r2SCAN + spin-orbit coupling predicts that p-type transport in orthorhombic copper tin oxide Cu2SnO3 (space group #44) (remark: The undoped crystal's own electrons and holes change the coefficient by 10 μV/K or more up to 10²¹ per cm³ at 300 K, up to 10²¹ at 600 K and up to 10²¹ at 900 K, and the second set's often at heavier doping and lower temperature too. Those values, of which some even have their sign reversed, hang on the overlap, and on giving electrons and holes the same relaxation time. r2SCAN can close a real gap. HSE06 gives these bands no gap) has a thermopower at 300 K for a doping level of 1e+18 cm⁻³ of -14 μV K⁻¹, a thermopower at 300 K for a doping level of 1e+19 cm⁻³ of -13 μV K⁻¹, a thermopower at 300 K for a doping level of 1e+20 cm⁻³ of -6 μV K⁻¹ and a thermopower at 300 K for a doping level of 1e+21 cm⁻³ of 48 μV K⁻¹.
r2SCAN + spin-orbit coupling predicts that p-type transport in monoclinic SnHgAg2SeS3 (space group #8) (remark: The undoped crystal's own electrons and holes change the coefficient by 10 μV/K or more up to 10¹⁸ per cm³ at 300 K, up to 10¹⁹ at 600 K and up to 10²⁰ at 900 K, and the second set's often at heavier doping and lower temperature too. Those values, of which some even have their sign reversed, hang on the gap, and on giving electrons and holes the same relaxation time. r2SCAN usually makes a gap too narrow. HSE06 gives these bands a gap of 0.83 eV) has a thermopower at 300 K for a doping level of 1e+18 cm⁻³ of 480 μV K⁻¹, a thermopower at 300 K for a doping level of 1e+19 cm⁻³ of 318 μV K⁻¹, a thermopower at 300 K for a doping level of 1e+20 cm⁻³ of 162 μV K⁻¹ and a thermopower at 300 K for a doping level of 1e+21 cm⁻³ of 79 μV K⁻¹.
r2SCAN + spin-orbit coupling gives holes in Cd3BeTe4 (space group P-43m) a thermopower at 300 K for a doping level of 1e+18 cm⁻³ of 515 μV K⁻¹, a thermopower at 300 K for a doping level of 1e+19 cm⁻³ of 319 μV K⁻¹, a thermopower at 300 K for a doping level of 1e+20 cm⁻³ of 138 μV K⁻¹ and a thermopower at 300 K for a doping level of 1e+21 cm⁻³ of 38 μV K⁻¹.
r2SCAN + spin-orbit coupling predicts that electron carriers in orthorhombic bismuth indium selenide BiInSe3 (space group #36) (remark: The undoped crystal's own electrons and holes change the coefficient by 10 μV/K or more up to 10¹⁸ per cm³ at 900 K, and the second set's often at heavier doping and lower temperature too. Those values hang on the gap, and on giving electrons and holes the same relaxation time. r2SCAN usually makes a gap too narrow. HSE06 gives these bands a gap of 1.15 eV) has a thermopower at 300 K for a doping level of 1e+18 cm⁻³ of -333 μV K⁻¹, a thermopower at 300 K for a doping level of 1e+19 cm⁻³ of -157 μV K⁻¹, a thermopower at 300 K for a doping level of 1e+20 cm⁻³ of -86 μV K⁻¹ and a thermopower at 300 K for a doping level of 1e+21 cm⁻³ of -40 μV K⁻¹.